Q: What does r2SCAN meta-GGA give for francium scandium oxide (FrScO2) in Pna21, No. 33?
A: The electron band mass is 0.34 m_0.

Q: What does r2SCAN meta-GGA give for CsBaNp2O7 in P4/mmm?
A: The electron band mass is 3.00 m_0.

Task: estimate the r2SCAN+rVV10 result for sodium indium neptunium chloride (NaIn2NpCl6) in C2/m, No. 12.
Answer: electron band mass 1.80 m_0

Task: estimate the r2SCAN meta-GGA result for TbTl3As2O6 in P-3m1, No. 164.
Answer: electron band mass 2.60 m_0

Q: What does r2SCAN meta-GGA give for BaSr3Sn4O12 in Pm?
A: The electron band mass is 0.33 m_0.

Task: estimate the r2SCAN+rVV10 result for thallium silver calcium chloride (TlAgCa2Cl6) in R3, No. 146.
Answer: electron band mass 1.00 m_0

Task: estimate the r2SCAN meta-GGA result for Cs2PbO6H6 in R-3, No. 148.
Answer: electron band mass 0.58 m_0

Q: What does r2SCAN+rVV10 give for intermetallic FrK2Ag3Bi2 in R-3m, No. 166?
A: The electron band mass is 0.24 m_0.

Q: What does r2SCAN+U+rVV10 give for VSe2F5 in P-1, No. 2?
A: The electron band mass is 0.65 m_0.

Q: What does r2SCAN+rVV10 give for thallium cerium neptunium selenide (Tl3Ce3NpSe8) in R-3m, No. 166?
A: The electron band mass is 7.00 m_0.

Q: What does r2SCAN meta-GGA give for Ga2Na2SiS6 in Fdd2, No. 43?
A: The electron band mass is 0.39 m_0.

Task: estimate the r2SCAN+rVV10 result for C16H12Cl2N2S3 in C2/c, No. 15.
Answer: electron band mass 2.50 m_0

Task: estimate the r2SCAN meta-GGA result for CaTaBO5 in C2/c.
Answer: electron band mass 1.30 m_0

Q: What does r2SCAN meta-GGA give for cesium nickel plutonium oxide (Cs2NiPu3O12) in R-3m, No. 166?
A: The electron band mass is 11.00 m_0.

Q: What does r2SCAN+U give for Mg2CrO5B in Pbam, No. 55?
A: The electron band mass is 3.60 m_0.

Task: estimate the r2SCAN meta-GGA result for Ca3TeO6 in R-3, No. 148.
Answer: electron band mass 0.57 m_0

Task: estimate the r2SCAN meta-GGA result for barium calcium tin oxide (BaCaSn2O6) in Pmc21, No. 26.
Answer: electron band mass 0.37 m_0

Task: estimate the r2SCAN+rVV10 result for intermetallic KNa5Bi2 in P3m1, No. 156.
Answer: electron band mass 0.06 m_0

Task: estimate the r2SCAN+U result for MnLi3SbO6 in C2, No. 5.
Answer: electron band mass 4.90 m_0

Q: What does r2SCAN meta-GGA give for monoclinic PrPO4?
A: The electron band mass is 1.70 m_0.

Q: What does r2SCAN meta-GGA give for Sr5NbN5 in Pbcm?
A: The electron band mass is 0.43 m_0.

Task: estimate the r2SCAN+rVV10 result for palladium telluride (Pd2Te3) in Pmmn, No. 59.
Answer: electron band mass 0.46 m_0

Task: estimate the r2SCAN+rVV10 result for RbPHSe3 in C2/m, No. 12.
Answer: electron band mass 0.41 m_0

Q: What does r2SCAN+rVV10 give for AlPNCl5 in P-1?
A: The electron band mass is 4.70 m_0.

Q: What does r2SCAN meta-GGA give for K2ZrO6H6 in R-3, No. 148?
A: The electron band mass is 4.50 m_0.

Q: What does r2SCAN+rVV10 give for TiKPSe5 in C2/m, No. 12?
A: The electron band mass is 1.70 m_0.

Task: estimate the r2SCAN meta-GGA result for InKGe2O6 in C2/c, No. 15.
Answer: electron band mass 0.35 m_0

Task: estimate the r2SCAN+rVV10 result for (C2H6OS)(CH2Cl2) in P-1, No. 2.
Answer: electron band mass 2.30 m_0

Task: estimate the r2SCAN+U result for barium strontium uranium oxide (Ba4SrU3O12) in C2, No. 5.
Answer: electron band mass 3.10 m_0

Q: What does r2SCAN meta-GGA give for lithium copper uranium sulfide (LiCuUS3) in Cmcm, No. 63?
A: The electron band mass is 2.40 m_0.

Q: What does r2SCAN+rVV10 give for HfLi2Cs2Po4 in C222, No. 21?
A: The electron band mass is 1.00 m_0.

Task: estimate the r2SCAN meta-GGA result for KInCl2F2 in P4/mmm.
Answer: electron band mass 0.42 m_0